ZrO₂:(Y,Ta) in the polar Pca2₁ phase, on 6.25% and 6.25% of cation sites respectively, cell and ions relaxed to zero stress, single Zr₂₈Y₂Ta₂O₆₄ SQS cell, single-domain state, 1 along the long axis, 3 along P measured from the fluorite phase | LDA (remark: not checked against measurements) | piezoelectric modulus d33 -3.6 pm/V | piezoelectric modulus d31 -0.8 pm/V | piezoelectric modulus d32 -2.7 pm/V | piezoelectric modulus d15 -1.8 pm/V | piezoelectric modulus d24 9.4 pm/V | d33,f of a substrate-clamped film along the c axis -4.91 pm/V
wurtzite Al₀.₆₇Sc₀.₃₃N doped with Be on 6.25% of cation sites and charge-compensated by vacancies on 2.08% of the N sites, cell and ions relaxed to zero stress, one Al₂₉Sc₁₆Be₃N₄₇ SQS cell, single ferroelectric domain | HSE06 (remark: the same calculation in r2SCAN+rVV10 missed its lab check) | piezoelectric modulus d33 22.6 pm/V | piezoelectric modulus d31 -8.2 pm/V | piezoelectric modulus d15 -2.9 pm/V | d33,f of a substrate-clamped film along the c axis 12.57 pm/V
wurtzite Al0.67Sc0.33N with Mg on 2.08% of the cation sites and O on 2.08% of the anion sites, stress-free, one quasi-random Al31Sc16MgN47O cell, single domain | LDA (remark: the same calculation in r2SCAN+rVV10 missed its lab check) | piezoelectric modulus d33 39.7 pm/V | piezoelectric modulus d31 -13.9 pm/V | piezoelectric modulus d15 -2.5 pm/V | d33,f of a substrate-clamped film along the c axis 17.23 pm/V
Zn/Nb co-substituted wurtzite GaN with cation-site fractions of 8.33% Zn and 4.17% Nb, cell and ions relaxed to zero stress, one Ga₄₂Zn₄Nb₂N₄₈ SQS cell, single ferroelectric domain | HSE06 (remark: the same calculation in r2SCAN+rVV10 missed its lab check) | piezoelectric modulus d33 3.1 pm/V | piezoelectric modulus d31 -1.5 pm/V | piezoelectric modulus d15 -2.9 pm/V | d33,f of a substrate-clamped film along the c axis 2.25 pm/V
HfO₂:(Sc,Ta) in the polar Pca2₁ phase, on 6.25% and 6.25% of cation sites respectively, cell and ions relaxed to zero stress, single Hf₂₈Sc₂Ta₂O₆₄ SQS cell, single-domain state, 1 along the long axis, 3 along P measured from the fluorite phase | PBEsol (remark: not checked against measurements) | piezoelectric modulus d33 -1.9 pm/V | piezoelectric modulus d31 -3.0 pm/V | piezoelectric modulus d32 -1.8 pm/V | piezoelectric modulus d15 -2.8 pm/V | piezoelectric modulus d24 7.7 pm/V | d33,f of a substrate-clamped film along the c axis -3.43 pm/V
polar orthorhombic (Pca2_1) Hf₀.₅Zr₀.₅O₂, Al on 3.12% of cation sites, Sc on 3.12% of cation sites, compensating O vacancies on 1.56% of O sites, cell and ions relaxed to zero stress, single Hf₁₅Zr₁₅AlScO₆₃ SQS cell, single-domain state, 1 along the long axis, 3 along P measured from the fluorite phase | r²SCAN+rVV10 (remark: not checked against measurements) | piezoelectric modulus d33 -2.1 pm/V | piezoelectric modulus d31 -3.3 pm/V | piezoelectric modulus d32 -2.3 pm/V | piezoelectric modulus d15 -2.7 pm/V | piezoelectric modulus d24 8.5 pm/V | d33,f of a substrate-clamped film along the c axis -3.74 pm/V
polar orthorhombic (Pca2_1) HfO₂, Y on 6.25% of cation sites, Ti on 3.12% of cation sites, compensating O vacancies on 1.56% of O sites, cell and ions relaxed to zero stress, single Hf₂₉Y₂TiO₆₃ SQS cell, single-domain state, 1 along the long axis, 3 along P measured from the fluorite phase | HSE06 (remark: not checked against measurements) | piezoelectric modulus d33 -1.7 pm/V | piezoelectric modulus d31 -6.4 pm/V | piezoelectric modulus d32 -1.6 pm/V | piezoelectric modulus d15 -4.7 pm/V | piezoelectric modulus d24 5.9 pm/V | d33,f of a substrate-clamped film along the c axis -3.68 pm/V
wurtzite-structure AlN alloyed with B at 16.7% cation-site occupancy, B atoms filling entire columns along c, σ = 0, Al₄₀B₈N₄₈ supercell, monodomain | PBEsol (remark: the same calculation in r2SCAN+rVV10 missed its lab check) | piezoelectric modulus d33 6.0 pm/V | piezoelectric modulus d31 -2.4 pm/V | piezoelectric modulus d15 -1.9 pm/V | d33,f of a substrate-clamped film along the c axis 4.43 pm/V
polar orthorhombic (Pca2_1) Hf₀.₅Zr₀.₅O₂, La on 3.12% of cation sites, Gd on 3.12% of cation sites, compensating O vacancies on 1.56% of O sites, cell and ions relaxed to zero stress, single Hf₁₅Zr₁₅LaGdO₆₃ SQS cell, single-domain state, 1 along the long axis, 3 along P measured from the fluorite phase | LDA (remark: not checked against measurements) | piezoelectric modulus d33 -3.6 pm/V | piezoelectric modulus d31 -0.3 pm/V | piezoelectric modulus d32 -3.1 pm/V | piezoelectric modulus d15 -1.5 pm/V | piezoelectric modulus d24 8.2 pm/V | d33,f of a substrate-clamped film along the c axis -4.78 pm/V
wurtzite Zn₀.₆₇Mg₀.₃₃O:Ce with 2.08% cation-site substitution and 2.08% of cation sites vacant for charge compensation, cell and ions relaxed to zero stress, one Zn₃₀Mg₁₆CeO₄₈ SQS cell, single ferroelectric domain | r2SCAN (remark: the same calculation in r2SCAN+rVV10 missed its lab check) | piezoelectric modulus d33 14.1 pm/V | piezoelectric modulus d31 -6.2 pm/V | piezoelectric modulus d15 -9.1 pm/V | d33,f of a substrate-clamped film along the c axis 7.87 pm/V
wurtzite-structure GaN with 16.7% of its cation sites occupied by Lu, cell and ions relaxed to zero stress, one Ga₄₀Lu₈N₄₈ SQS cell, single ferroelectric domain | HSE06 (remark: the same calculation in r2SCAN+rVV10 missed its lab check) | piezoelectric modulus d33 6.4 pm/V | piezoelectric modulus d31 -2.8 pm/V | piezoelectric modulus d15 -3.4 pm/V | d33,f of a substrate-clamped film along the c axis 4.24 pm/V
Sr/Zr co-substituted wurtzite AlN with cation-site fractions of 25% Sr and 25% Zr, cell and ions relaxed to zero stress, one Al₂₄Sr₁₂Zr₁₂N₄₈ SQS cell, single ferroelectric domain | r2SCAN (remark: the same calculation in r2SCAN+rVV10 missed its lab check) | piezoelectric modulus d33 25.7 pm/V | piezoelectric modulus d31 -9.1 pm/V | piezoelectric modulus d15 -5.2 pm/V | d33,f of a substrate-clamped film along the c axis 13.41 pm/V